Computed values

MnFe2Si in Fm-3m, +1.5% uniaxial strain along [001], other dimensions held | PET-OMat-S (machine-learned potential) (remark: without LO-TO splitting) | ω_max(Γ) 329 cm^-1
tetragonal ordered Mg0.4Cd0.6Se in I-4m2, No. 119, +0.5% biaxial strain in the (001) plane | r2SCAN | minimum optical phonon frequency ω_min at the Γ point (imaginary modes negative) 37.35 cm^-1 | mean high-frequency relative permittivity 5.421 | polarization-averaged long-wavelength refractive index 2.328
tetragonal Bi2O2Se in I4/mmm, No. 139, at 5 GPa | PBEsol | computed VBM–CBM gap 0.5 eV
monoclinic ordered In0.5Ga0.5S in P2_1/m, No. 11 | HSE06 | lattice constant a 6.930 Å | lattice constant b 3.720 Å | unit cell dimension c 9.586 Å | volumetric mass density 3.544 g/cm³ | average distance from each atom to its closest neighbor 2.374 Å | conventional-cell β 109.5 °